DFT results

Formula  Space group  Theory  Remark  E_mix (ref. NiAu₂Zn₃ and NiPd₂Zn₃, both P4/mmm) [meV atom⁻¹]
Ni₂Pd₃AuZn₆  No. 107  LDA  doubtful: it includes the strain energy of another functional's geometry  -5.157